Calculated properties

Formula  Space group  System  Theory  Result
BaRh3B2  P6/mmm  +2% biaxial strain in the (0001) plane, other dimensions held  DFT (PBEsol)  lowest optical phonon at the zone centre (negative if imaginary) 78.40 cm⁻¹
cubic Ir4YSr  No. 216  -  DFT (PBEsol)  lowest optical phonon at the zone centre (negative if imaginary) 69.44 cm⁻¹
trigonal Ba2CN2F2  No. 164  -  PET-MAD-S 1.6 (machine-learned potential)  lowest optical phonon at the zone centre (negative if imaginary) 51.90 cm⁻¹
K3Sc3Se2STe3  Cm  +1.6% uniaxial strain along [100]  DFT (r2SCAN)  lowest optical phonon at the zone centre (negative if imaginary) 85.25 cm⁻¹; mean electronic relative permittivity 6.545; long-wavelength refractive index (mean over directions) 2.558
hexagonal ScKTe2  No. 194  -  DFT (r2SCAN)  lowest optical phonon at the zone centre (negative if imaginary) 31.58 cm⁻¹; mean electronic relative permittivity 7.033; long-wavelength refractive index (mean over directions) 2.652
trigonal In2Cu3Ni  No. 164  (10-10)-plane biaxial strain: -1.2%  DFT (r2SCAN)  lowest optical phonon at the zone centre (negative if imaginary) 73.01 cm⁻¹
wurtz-stannite CdCu2SiS4  -  uniaxial [010] strain of +1.5%  DFT (PBEsol)  lowest optical phonon at the zone centre (negative if imaginary) 50.67 cm⁻¹
trigonal InAg2PdCo  No. 156  -  DFT (PBEsol)  lowest optical phonon at the zone centre (negative if imaginary) 94.51 cm⁻¹